Computed values

When an Ag_Zn center in RuRhZnSn (space group #216) (1 in 8) is calculated with r²SCAN, the mean density of states in a window of roughly ±0.4 eV centred on EF is 0.379 states/eV per atom.
We ran HSE06 on a neutral V_N center (next to 6 Hf) in Hf₆TiN₇ (space group #148) (28-atom cell) and found that its mean density of states in a window of roughly ±0.4 eV centred on EF is 0.290 states/eV per atom.
We ran PBEsol on a Rb_Ba center in Ba₂IrO₄ (space group #139) (1 in 10) and found that its mean density of states in a window of roughly ±0.4 eV centred on EF is 0.485 states/eV per atom.
When a Re_Ta center in L12 TaCo₃ (space group #221) (1 in 8) is calculated with TM, the mean density of states in a window of roughly ±0.4 eV centred on EF is 0.843 states/eV per atom.
When a Hf_Pd center in B2 PdCu (space group #221) (1 in 16) is calculated with r2SCAN+D3(BJ)+SOC (remark: doubtful: the average over energy may be far from the value at the Fermi level itself, and can even change the other way), the mean density of states in a window of roughly ±0.4 eV centred on EF is 0.387 states/eV per atom.
When a Mo_Zr center in B1 zirconium monocarbide (1 in 16) is calculated with rev-vdW-DF2, the mean density of states in a window of roughly ±0.4 eV centred on EF is 0.239 states/eV per atom.
When a Mn_Ni center (site 2 of 2) in CoPt₄Ni₂Cu (space group #99) (25% Mn) is calculated with LDA, the mean density of states in a window of roughly ±0.4 eV centred on EF is 1.190 states/eV per atom, the electron spin polarization in an energy window around EF is -11.21 %, the total spin magnetic moment of the cell is 9.675 μB and the largest atomic spin magnetic moment is 2.939 μB.
We ran r2SCAN-L on Mg₃Ag₂Ga₉ (space group #12) and found that its mean density of states in a window of roughly ±0.4 eV centred on EF is 0.283 states/eV per atom.
When a Mn_Ti center (6-fold site) in Ti₃Nb₃Si₄ (space group #38) (1 in 9) is calculated with HSE06, the mean density of states in a window of roughly ±0.4 eV centred on EF is 0.286 states/eV per atom, the electron spin polarization in an energy window around EF is 11.00 %, the total spin magnetic moment of the cell is 2.823 μB and the largest atomic spin magnetic moment is 3.595 μB.
We ran r²SCAN on a neutral Niᵢ center in PdNiIn₄ (space group #69) (24-atom cell) and found that its mean density of states in a window of roughly ±0.4 eV centred on EF is 0.416 states/eV per atom.
When La2Ag3Cu2 (space group C2/m) is calculated with r2SCAN+rVV10+SOC, the mean density of states in a window of roughly ±0.4 eV centred on EF is 0.595 states/eV per atom.
We ran PBEsol on a neutral Ti_Pd center in TiPdZnAl (space group #216) (32-atom cell) and found that its mean density of states in a window of roughly ±0.4 eV centred on EF is 0.527 states/eV per atom.